First-principles data

Pt (111) contact to single-layer MoTe2 by r2SCAN+rVV10 → unrelaxed work of separation W_sep 1.45 J/m², out-of-plane spacing between the 2D layer and the electrode 2.50 Å, work function Φ of the contact 5.84 eV, vacuum level with the sheet relative to that without it -1.36 eV
monolayer ZrSe2 on MoSi2(110) by r2SCAN+rVV10 → unrelaxed work of separation W_sep 0.904 J/m², out-of-plane spacing between the 2D layer and the electrode 2.71 Å, work function Φ of the contact 4.10 eV, vacuum level with the sheet relative to that without it 0.970 eV